Within r2SCAN+rVV10, VTaCdO6 (space group Cm) is found to have a net magnetic moment μ of 0.00 Bohr magnetons per atom. Within DFT (r2SCAN), Sr2C2I (space group C2/c) is found to have a net magnetic moment μ of 0.00 Bohr magnetons per atom. Ga4MgYb (space group P-6m2) was studied in DFT (r2SCAN), where its net magnetic moment μ equals 0.00 Bohr magnetons per atom. Within r2SCAN+rVV10, BiCa2TlTe4 (space group Pmmm) is found to have a net magnetic moment μ of 0.00 Bohr magnetons per atom.